beta-PtAl ((001) plane strained biaxially by +1.5%, remaining dimensions unchanged) was studied in PBE, where its lowest optical phonon frequency at Γ (imaginary shown as negative) equals 187.7 1/cm.

Within PBEsol, Ge$_2$Sn$_9$C (P3m1) is found to have a calculated VBM–CBM gap of 0.0 eV.

Within MACE-MPA-0+D3(BJ) (machine-learned potential), Ti$_2$N$_2$O (Cmc2$_1$) is found to have a cell volume per atom of 16 A^3/atom.

In$_2$GaYN$_4$ (Pm) (uniaxial strain ε = -2% along [001]) was studied in HSE06@PBE, where its calculated min. direct gap equals 1.714 eV.

A free-standing 2D crystal of CdNiTiTe$_4$ (isotropic in-plane strain of +1.5%) was studied in WC (remark: doubtful), where its WF equals 4.7 eV.

Within PW91, GeHf$_3$O$_8$ (Amm2) (remark: doubtful: it includes the strain energy of another functional's geometry) is found to have an E − E(Pmmm ordering) of 0.274 meV/atom.

RuCoSi2 (P21) (-3% biaxial strain in the (001) plane, other dimensions held) was studied in PBEsol, where its largest local magnetic moment (spin contribution) equals 0.000 μ_B, its E$_{strained}$ − E$_{unstrained}$ equals 36.73 meV/atom and its mean biaxial stress (tension positive) equals -18.42 GPa.

Within PBEsol, PbMg$_3$S$_4$ (R3m) (under 3 GPa pressure) is found to have a dilatation ΔV/V of -5.236 %.